compound  case  theory  remark  result
gaseous SiCl3Br  name: bromotrichlorosilane  PBE0-D3(BJ)//ωB97X-D3(BJ)  not checked against measurements  electron affinity E(optimized neutral) − E(optimized anion) 1.00 eV; vertical detachment energy of the anion 2.91 eV
an isolated pair of neutral Sr and Ag atoms  lowest electronic state found, relative to the separate atoms  scalar-relativistic LDA  not checked against measurements  interaction energy at a separation of 1.3 Å 52.27 eV; interaction energy at a separation of 1.4 Å 34.08 eV; interaction energy at a separation of 1.5 Å 22.22 eV; interaction energy at a separation of 1.6 Å 14.30 eV; interaction energy at a separation of 1.8 Å 5.559 eV; interaction energy at a separation of 2 Å 1.592 eV